Calculated properties

We ran r2SCAN on an extra C atom in amorphous Ti42Si8N50 (mean over cells) (remark: not checked against measurements; the glass itself settled at a saddle, which makes this unsure; a site's energy may be too low, if the glass itself settled; a learned potential made the glass) and found that its zero-point correction to the activation energy of diffusion is -0.03 eV.
When an additional O atom in a-Ta50C25N25 (results from individual cells averaged) is calculated with r2SCAN (remark: not checked against measurements; a saddle's energy may be too low, if the glass itself settled; a most stable site has a host atom moved to another place, and a lower one may have been missed; a learned potential made the glass), the zero-point correction to the activation energy of diffusion is -0.01 eV.
We ran r2SCAN on an additional B atom in a-Ta2N (results from individual cells averaged) (remark: not checked against measurements; an unconverged hop may be higher; a learned potential made the glass) and found that its zero-point correction to the activation energy of diffusion is -0.02 eV.
When an extra Cl atom in amorphous Ti42Si8N50 (mean over cells) is calculated with r2SCAN (remark: not checked against measurements; a most stable site has a host atom moved to another place, and a lower one may have been missed; the glass itself settled at a site, which makes this unsure; a site's energy may be too low, if the glass itself settled; the glass itself settled at a saddle, which makes this unsure; a learned potential made the glass), the zero-point correction to the activation energy of diffusion is 0.00 eV.
We ran r2SCAN on an extra C atom in amorphous WSi2 (mean over cells) (remark: not checked against measurements; a cell of the glass isn't fully settled; a learned potential made the glass) and found that its zero-point correction to the activation energy of diffusion is -0.04 eV.
We ran r2SCAN on an additional Cl atom in a-Ti35Si22N43 (results from individual cells averaged) (remark: not checked against measurements; a most stable site has a host atom moved to another place, and a lower one may have been missed; the glass itself settled at a site, which makes this unsure; the chain of hops may not join up in DFT; a learned potential made the glass) and found that its zero-point correction to the activation energy of diffusion is 0.00 eV.
We ran r2SCAN on an additional N atom in a-W2N (results from individual cells averaged) (remark: not checked against measurements; the glass itself settled at a site, which makes this unsure; the glass itself settled at a saddle, which makes this unsure; leaves out a cell with no converged saddle; exchange with the host's own atoms wasn't searched, and may be easier; a learned potential made the glass) and found that its zero-point correction to the activation energy of diffusion is -0.02 eV.
When an additional C atom in a-Ru50Ta50 (results from individual cells averaged) is calculated with r2SCAN (remark: not checked against measurements; a learned potential made the glass), the zero-point correction to the activation energy of diffusion is -0.02 eV.